DFT results

Formula; Space group; Theory; Result
orthorhombic Y2NiPtAl4; Amm2; r2SCAN; "density of states at the Fermi energy including spin-orbit interaction 0.36 per eV per atom; cohesive energy with SOC 4.90 eV per atom"
orthorhombic InGaSn2S5; Cmc21; HSE06; "calculated smallest direct gap 1.65 eV; bandgap calculated with spin–orbit coupling (SOC) 1.18 eV; calculated smallest direct gap including spin–orbit coupling (SOC) 1.63 eV"
orthorhombic ordered Ba0.5Ca0.5Zn; Amm2; r2SCAN; g(E_F) 0.71 per eV per atom
monoclinic strontium zinc tungstate (Sr2ZnWO6); P21/c; HSE06; calculated band gap 4.61 eV
triclinic C22H14N8O14; P-1; r²SCAN+rVV10; energy separation between the two highest valence bands 0.02 eV
tetragonal SrCuO2; -; r2SCAN; "Cu quadrupolar coupling constant C_Q (absolute value) 4.29 MHz; highest ν_NQR(Cu) 2.14 MHz; main component V_zz of the EFG tensor at O 13.0 ×10²¹ V/m²; asymmetry parameter of the electric field gradient at O 0.50; O quadrupolar coupling constant C_Q (absolute value) 8.04 MHz; highest ν_NQR(O) 2.31 MHz"
FrPb(CO3)F; P-6m2; r2SCAN; volume 18.6 Å³/atom
YZr2Cu9; R-3m; r2SCAN; "main component V_zz of the EFG tensor at Y 4.69 ×10²¹ V/m²; asymmetry parameter of the electric field gradient at Y 0.00; main component V_zz of the EFG tensor at Zr 3.25 ×10²¹ V/m²; asymmetry parameter of the electric field gradient at Zr 0.00; Zr quadrupolar coupling constant C_Q (absolute value) 13.8 MHz; highest ν_NQR(Zr) 4.15 MHz"
Ba(OH)F; Pmn21; r²SCAN + spin-orbit coupling; "energy separation of the spin-split valence bands 0.00 meV; conduction-band spin splitting 0.00 meV"
orthorhombic Ti4VN; Cmc21; r2SCAN; "worst-axis ρ_0λ 29.8 ×10⁻¹⁶ Ω m²; spin polarization P of the electric current 11 %"
La2Ni2Zn; Cmmm; r2SCAN; "interband imaginary permittivity ε″ at 3 eV 10; interband imaginary permittivity ε″ at 5 eV 6.4"
rhombohedral K2Pt(IO3)6; R-3; r2SCAN; calculated smallest direct gap including spin–orbit coupling (SOC) 2.81 eV
tetragonal K2GaAlTe4; I-4; HSE06; "calculated smallest direct gap 2.53 eV; bandgap calculated with spin–orbit coupling (SOC) 2.28 eV; calculated smallest direct gap including spin–orbit coupling (SOC) 2.40 eV"
monoclinic C18H17NO4; P21; r2SCAN; r2SCAN-calculated gap in the absence of spin-orbit effects 2.56 eV
monoclinic Ba2YPuO6; C2/m; r2SCAN; "electron DOS mass m_de 31 m_e; effective DOS N_c (T = 300 K) 4.2e+21 per cm³; energy separation to the next conduction band of the same spin 0.39 eV; valence-band hole effective mass 5.5 m_e; hole DOS mass m_dh 5.8 m_e; N_v at room temperature 3.5e+20 per cm³"
tetragonal ScNi4Cu2; I4/mmm; r2SCAN; "average net Bader charge per Sc atom 1.61 e; average net Bader charge per Ni atom -0.35 e; average net Bader charge per Cu atom -0.10 e"